Calculated properties

compound & symmetry & system & functional & result & lab value \\
\hline
orthorhombic MnFePdNi & No. 25 & - & PBEsol & a 2.670 Å; unit-cell parameter b 3.543 Å; unit-cell edge length c 5.298 Å; theoretical density 9.142 g/cm3; mean nearest-neighbour (NN) spacing 2.534 Å & - \\
CoNi2Si6 & I4/mmm & +0.5% biaxial strain in the (110) plane & PBE & a 3.823 Å; unit-cell edge length c 16.22 Å; theoretical density 4.832 g/cm3; mean nearest-neighbour (NN) spacing 2.327 Å; minimum distance from Ni to its nearest neighbors 2.333 Å; distance from Ni to its farthest first-shell neighbor 2.368 Å & - \\
tetragonal LaIrGe & No. 109 & +1.6% uniaxial strain along [001] & r2SCAN & a 4.349 Å; unit-cell edge length c 14.43 Å; theoretical density 9.824 g/cm3; mean nearest-neighbour (NN) spacing 2.687 Å; minimum distance from Ir to its nearest neighbors 2.455 Å; distance from Ir to its farthest first-shell neighbor 2.468 Å & - \\
L12 Pt3Ni & Pm-3m & - & PBE & a 3.878 Å; theoretical density 18.33 g/cm3; mean nearest-neighbour (NN) spacing 2.742 Å; minimum distance from Ni to its nearest neighbors 2.742 Å; distance from Ni to its farthest first-shell neighbor 2.742 Å & - \\
InGa5SbAs5 & P3m1 & +2% biaxial strain in the (0001) plane & r2SCAN & a 4.198 Å; unit-cell edge length c 20.03 Å; theoretical density 5.212 g/cm3; mean nearest-neighbour (NN) spacing 2.481 Å; minimum distance from In to its nearest neighbors 2.605 Å; distance from In to its farthest first-shell neighbor 2.825 Å & - \\
MnCdTe2 & R3m & spins ferromagnetic & PBEsol & a 4.522 Å; unit-cell edge length c 21.86 Å; theoretical density 5.438 g/cm3; mean nearest-neighbour (NN) spacing 2.723 Å & - \\
orthorhombic Zr4O7Te & No. 25 & - & PBEsol & a 3.494 Å; unit-cell parameter b 3.768 Å; unit-cell edge length c 12.81 Å; theoretical density 5.950 g/cm3; mean nearest-neighbour (NN) spacing 2.106 Å; minimum distance from O to its nearest neighbors 1.978 Å & - \\
monoclinic ordered GeSe0.25S0.75 & No. 6 & - & rev-vdW-DF2 & a 4.323 Å; unit-cell parameter b 3.736 Å; unit-cell edge length c 10.66 Å; theoretical density 4.491 g/cm3; mean nearest-neighbour (NN) spacing 2.471 Å; β angle of the conventional unit cell 90.19 degrees & - \\
monoclinic Na2TiO3 & No. 15 & -0.5% uniaxial strain along [001] & PBEsol & a 5.302 Å; unit-cell parameter b 9.189 Å; unit-cell edge length c 10.85 Å; theoretical density 3.615 g/cm3; mean nearest-neighbour (NN) spacing 2.068 Å; minimum distance from Ti to its nearest neighbors 1.972 Å & unstrained Na2TiO3 (phase not stated): density 3.19 g/cm³ \\
trigonal Mo4Mn2TlO17 & No. 164 & - & PBE+U & a 5.465 Å; unit-cell edge length c 14.38 Å & - \\
rhombohedral AuVO2 & No. 166 & spins ferromagnetic & PBE+D3(BJ) & a 2.809 Å; unit-cell edge length c 23.50 Å; theoretical density 8.683 g/cm3; mean nearest-neighbour (NN) spacing 2.148 Å & - \\
rhombohedral chromium(III) fluoride & No. 167 & - & PBE & a 5.045 Å; unit-cell edge length c 13.36 Å; theoretical density 3.689 g/cm3; mean nearest-neighbour (NN) spacing 1.931 Å & a = 4.989, c = 13.219 Å (VF3 type), density 3.8 g/cm³ (288 to 298 K) \\